Calculated properties

1. aqueous WO₂(OH)-OWO₂OH + HF + H₃O⁺ reaction (W–O cleavage, WO₃ cluster model), 3 additional explicit water molecules, 1 M preassociated etchant, incoming ligand binds to the metal first: ωB97M-V/C-PCM//B3LYP-D4 (remark: this method missed its lab check; includes the metal's uptake of water; the metal may hold too few waters; forms with a further bridge, which can be much lower, were left out) ΔG of the product complex vs. separated reactants (25 °C) -62.1 kJ/mol
2. H₂SO₄-assisted Si(OH)₃-N(SiH₃)₂ + H2O reaction (aqueous Si–N cleavage, silicon nitride cluster model), 3 additional explicit water molecules, 1 M preassociated etchant, associative pathway: ωB97M-V/SMD//B3LYP-D4 (remark: this method missed its lab check) ΔG of the product complex vs. separated reactants (25 °C) 2.1 kJ/mol
3. Si–N bond rupture upon HF attack on the silicon nitride model compound Si(NH₂)₂F-NHSiH₃ in aqueous media, with 6 extra explicit water molecules and 1 M etchant, via an associative route: r2SCAN-D4/SMD//B3LYP-D4 (remark: this method missed its lab check) ΔG of the product complex vs. separated reactants (25 °C) -106.6 kJ/mol
4. aqueous cleavage of the Si-Si bond of Si(NH2)3-SiH3 (a cluster model of silicon-rich nitride) by HF, with 3 extra explicit water molecules and 1 M etchant, via an associative route: r2SCAN-D4/SMD//B3LYP-D4 (remark: this method missed its lab check) ΔG of the product complex vs. separated reactants (25 °C) -153.9 kJ/mol
5. reaction of the F⁻ anion with the silicon nitride model compound Si(OH)₃-NHSi(OH)₃ to break the Si–N bond under aqueous conditions, with 3 extra explicit water molecules and 1 M etchant, via an associative route: ωB97M-V/SMD//B3LYP-D4 (remark: this method missed its lab check) ΔG of the product complex vs. separated reactants (25 °C) -12.4 kJ/mol
6. Si–O bond cleavage in Si(OH)₃-OSn(OH)₃ (tin silicate cluster model) by HF with H₃O⁺ in aqueous solution, 3 additional explicit water molecules, 1 M preassociated etchant, associative pathway: LC-ωPBE-D3(BJ)/SMD//B3LYP-D4 (remark: this method missed its lab check; includes the metal's uptake of water; the metal may hold too few waters; forms with a further bridge, which can be much lower, were left out) ΔG of the product complex vs. separated reactants (25 °C) -52.4 kJ/mol
7. H₃PO₄-assisted Si(NH₂)₃-NHSi(OH)₃ + H2O reaction (aqueous Si–N cleavage, silicon nitride cluster model), with 3 extra explicit water molecules and 1 M etchant, via an associative route: ωB97M-V/SMD//B3LYP-D4 (remark: this method missed its lab check) ΔG of the product complex vs. separated reactants (25 °C) -102.6 kJ/mol
8. Si–Si bond breaking by F⁻ attack on SiH₂(OH)-SiH₂SiH₃ in water (cluster model for Si), with 3 extra explicit water molecules and 1 M etchant, via an associative route: PBE0-D3(BJ)/SMD//B3LYP-D4 (remark: this method missed its lab check) ΔG of the product complex vs. separated reactants (25 °C) -43.6 kJ/mol
9. acid hydrolysis of the Ge–O bond in the GeO₂ cluster model GeCl₂(OH)-OGeH₃ by aqueous H₃O⁺, with 3 extra explicit water molecules and 1 M etchant, via an associative route: r2SCAN-D4/SMD//B3LYP-D4 (remark: this method missed its lab check) ΔG of the product complex vs. separated reactants (25 °C) 32.6 kJ/mol
10. Y–O bond cleavage in YF₂(H₂O)-OY(OH)₂(H₂O) (a cluster model of Y₂O₃) by F⁻ in aqueous solution, with 3 extra explicit water molecules and 1 M etchant, route where the new group first attaches to the metal: LC-ωPBE-D3(BJ)/SMD//B3LYP-D4 (remark: this method missed its lab check; includes the metal's uptake of water; the metal may hold too few waters; forms with a further bridge, which can be much lower, were left out) ΔG of the product complex vs. separated reactants (25 °C) -43.7 kJ/mol
11. wet-etch step in which aqueous HF₂⁻ and NH₄⁺ together break the Ti-O bond of the TiO₂ model Ti(OH)₃-OTi(OH)₃, 3 additional explicit water molecules, 1 M preassociated etchant, incoming ligand binds to the metal first: ωB97M-V/C-PCM//B3LYP-D4 (remark: this method missed its lab check; includes the metal's uptake of water; the metal may hold too few waters; forms with a further bridge, which can be much lower, were left out) ΔG of the product complex vs. separated reactants (25 °C) -24.2 kJ/mol
12. reaction of the F⁻ anion with the silicon nitride model compound SiF₃-NH₂ to break the Si–N bond under aqueous conditions, with 3 extra explicit water molecules and 1 M etchant, via an associative route: ωB97M-V/SMD//B3LYP-D4 (remark: this method missed its lab check) ΔG of the product complex vs. separated reactants (25 °C) -57.6 kJ/mol
13. aqueous Si(OSiH₃)₃-OH + HF reaction (Si–O cleavage, SiO₂ cluster model), with 3 extra explicit water molecules and 1 M etchant, via an associative route: r2SCAN-D4/SMD//B3LYP-D4 (remark: this method missed its lab check) ΔG of the product complex vs. separated reactants (25 °C) 13.5 kJ/mol
14. F⁻-induced Ge-Ge bond breaking in GeF₃-GeH₃ (a germanium cluster model) in water, with 3 extra explicit water molecules and 1 M etchant, via an associative route: LC-ωPBE-D3(BJ)/SMD//B3LYP-D4 (remark: this method missed its lab check) ΔG of the product complex vs. separated reactants (25 °C) -8.1 kJ/mol
15. the aqueous cleavage of the Ge-O bond of Ge(OH)3-OGe(OH)3 (a cluster model of GeO2) by HF2⁻, 3 further explicit waters, etchant at 1 mol/L, associative path: r2SCAN-D4/SMD//B3LYP-D4 (remark: this method missed its lab check) ΔG of the product complex vs. separated reactants (25 °C) -5.5 kJ/mol
16. wet-etch step in which aqueous HF₂⁻ and NH₄⁺ together break the W-O bond of the WO₃ model WO₂(OH)-OWO₂OH, 3 additional explicit water molecules, 1 M preassociated etchant, incoming ligand binds to the metal first: r2SCAN-D4/SMD//B3LYP-D4 (remark: this method missed its lab check; includes the metal's uptake of water; the metal may hold too few waters; forms with a further bridge, which can be much lower, were left out) ΔG of the product complex vs. separated reactants (25 °C) -42.2 kJ/mol
17. H₃PO₄-aided Si-N hydrolysis step in aqueous etching of hydrogen-rich nitride or polysilazane (cluster model SiH(NH₂)₂-NHSiH₃), with 3 extra explicit water molecules and 1 M etchant, via an associative route: LC-ωPBE-D3(BJ)/SMD//B3LYP-D4 (remark: this method missed its lab check) ΔG of the product complex vs. separated reactants (25 °C) -102.1 kJ/mol
18. the aqueous oxidation of the Si-Sn bond of Si(OH)3-SnH3 (a cluster model of SiGeSn) by peracetic acid, 3 further explicit waters, etchant at 1 mol/L, multistep oxidation: r2SCAN-D4/SMD//B3LYP-D4 (remark: this method missed its lab check) ΔG of the product complex vs. separated reactants (25 °C) -454.7 kJ/mol
19. Si–O bond cleavage in Si(OSiH₃)₂F-OSiH₃ (SiO₂ cluster model) by two HF molecules in aqueous solution, 3 additional explicit water molecules, 1 M preassociated etchant, associative pathway: r2SCAN-D4/SMD//B3LYP-D4 (remark: this method missed its lab check) ΔG of the product complex vs. separated reactants (25 °C) 16.8 kJ/mol
20. Si–N bond cleavage in Si(NH₂)₂F-NHSiH₃ (silicon nitride cluster model) via acid hydrolysis with aqueous H₃O⁺, no further explicit waters, etchant at 1 mol/L, associative path: LC-ωPBE-D3(BJ)/SMD//B3LYP-D4 (remark: this method missed its lab check; with so few waters the separated reactants lie too high, so the etchant seems too reactive) ΔG of the product complex vs. separated reactants (25 °C) -89.6 kJ/mol
21. aqueous Si(OH)₃-OSi(OH)₃ + HF reaction (Si–O cleavage, SiO₂ cluster model), with 3 extra explicit water molecules and 1 M etchant, via an associative route: ωB97M-V/SMD//B3LYP-D4 (remark: this method missed its lab check) ΔG of the product complex vs. separated reactants (25 °C) -1.4 kJ/mol
22. aqueous Al(OH)₂(H₂O)-SbH₂ + H₃PO₄ reaction (Al–Sb cleavage, AlSb cluster model), with 3 extra explicit water molecules and 1 M etchant, route where the new group first attaches to the metal: ωB97M-V/SMD//B3LYP-D4 (remark: this method missed its lab check; includes the metal's uptake of water; the metal may hold too few waters) ΔG of the product complex vs. separated reactants (25 °C) -108.1 kJ/mol
23. aqueous cleavage of the Si-O bond of Si(OH)-O at a bridgehead of the cage Si(OSiH2O)3SiH (a cluster model of SiO2) by acid hydrolysis with H3O⁺, with 3 extra explicit water molecules and 1 M etchant, via an associative route: ωB97M-V/C-PCM//B3LYP-D4 (remark: this method missed its lab check; probably too high, as the hydronium must stay beside the bond) ΔG of the product complex vs. separated reactants (25 °C) 53.4 kJ/mol
24. Ge–Si bond oxidation by aqueous HO₂⁻ in the Ge(OSiH₃)₃-SiH₃ cluster model of native-oxide-covered SiGe, 3 extra explicit H2O, [etchant] = 1 M, multistep oxidation pathway: LC-ωPBE-D3(BJ)/SMD//B3LYP-D4 (remark: this method missed its lab check) ΔG of the product complex vs. separated reactants (25 °C) -466.2 kJ/mol
25. the aqueous cleavage of the Si-O bond of SiF2-O in the ring SiF2O(SiH2O)3 (a cluster model of SiO2) by water (helped by H3PO4), 3 further explicit waters, etchant at 1 mol/L, associative path: PBE0-D3(BJ)/SMD//B3LYP-D4 (remark: this method missed its lab check) ΔG of the product complex vs. separated reactants (25 °C) 22.4 kJ/mol
26. Si-N cleavage reaction in silicon nitride wet etching by aqueous H₂F₃⁻ (model cluster Si(NH₂)₂F-NHSiH₃), with 3 extra explicit water molecules and 1 M etchant, via an associative route: ωB97M-V/SMD//B3LYP-D4 (remark: this method missed its lab check) ΔG of the product complex vs. separated reactants (25 °C) -78.2 kJ/mol
27. the aqueous cleavage of the Si-O bond of Si(OSiH3)(OH)2-OSiH3 (a cluster model of SiO2) by water (helped by NH4⁺), 3 further explicit waters, etchant at 1 mol/L, associative path: PBE0-D3(BJ)/SMD//B3LYP-D4 (remark: this method missed its lab check) ΔG of the product complex vs. separated reactants (25 °C) 28.2 kJ/mol
28. the aqueous cleavage of the Si-O bond of Si(OH)3-OGe(OH)3 (a cluster model of SiGe's oxide) by HF2⁻, 3 further explicit waters, etchant at 1 mol/L, associative path: ωB97M-V/C-PCM//B3LYP-D4 (remark: this method missed its lab check) ΔG of the product complex vs. separated reactants (25 °C) -8.3 kJ/mol
29. Si-Si bond cleavage in Si(OH)₃-SiH₃ (a cluster model of silicon) by OH⁻ in aqueous solution, with 3 extra explicit water molecules and 1 M etchant, via an associative route: r2SCAN-D4/SMD//B3LYP-D4 (remark: this method missed its lab check) ΔG of the product complex vs. separated reactants (25 °C) -117.2 kJ/mol
30. aqueous-phase reaction of H₂O₂ with the tin silicate model cluster Sn(OH)₃–OSi(OH)₃ that breaks the Sn–O bond but preserves the O–O bond, with 3 extra explicit water molecules and 1 M etchant, route where the new group first attaches to the metal: ωB97M-V/SMD//B3LYP-D4 (remark: this method missed its lab check; includes the metal's uptake of water; the metal may hold too few waters; forms with a further bridge, which can be much lower, were left out) ΔG of the product complex vs. separated reactants (25 °C) -4.2 kJ/mol
31. wet-etch step in which aqueous OH⁻ and N(CH₃)₄⁺ together break the Si-Ge bond of the SiGe model Si(GeH₃)(OH)₂-GeH₃, 3 additional explicit water molecules, 1 M preassociated etchant, associative pathway: ωB97M-V/SMD//B3LYP-D4 (remark: this method missed its lab check) ΔG of the product complex vs. separated reactants (25 °C) -118.3 kJ/mol
32. the aqueous cleavage of the Ga-Sb bond of GaCl2(H2O)-SbH2 (a cluster model of GaSb) by HF, 3 further explicit waters, etchant at 1 mol/L, a path on which the metal first binds the new group: LC-ωPBE-D3(BJ)/SMD//B3LYP-D4 (remark: this method missed its lab check; includes the metal's uptake of water; the metal may hold too few waters) ΔG of the product complex vs. separated reactants (25 °C) -11.3 kJ/mol